Simulation summary

When Rb2AuCuSe2 (C2/m) (+2% uniaxial strain along [001], other dimensions held) is calculated with r2SCAN meta-GGA, the lowest zone-center optical phonon frequency (negative if imaginary) is 25.13 cm⁻¹, the mean electronic dielectric constant ε∞ is 4.309 and the isotropically averaged refractive index n(λ → ∞) is 2.076.
We ran r2SCAN meta-GGA on Ga3AlPAs3 (Amm2) and found that its lowest zone-center optical phonon frequency (negative if imaginary) is 65.62 cm⁻¹.
When FePdPt2 (P4/mmm, tetragonal) (+0.75% [110] uniaxial strain) is calculated with PET-OMat-S (machine-learned potential), the lowest zone-center optical phonon frequency (negative if imaginary) is 101.7 cm⁻¹.
We ran DFT (PBEsol) on Co4Ni4AsP3 (I4mm, tetragonal) and found that its lowest zone-center optical phonon frequency (negative if imaginary) is 47.59 cm⁻¹.